Formula  System  Method  ∫(ρ↑ − ρ↓) dV over the atom's Voronoi cell [electrons]
Si  v(Si)-Zn(Si) pair, charge -1, spin 1/2, about Cs symmetry, nucleus: Si with 4 Si at 2.35 to 2.36 Å, 3.98 Å from the atom with the most spin, mean of 2 alike  r²SCAN on HSE06 geometries  0.021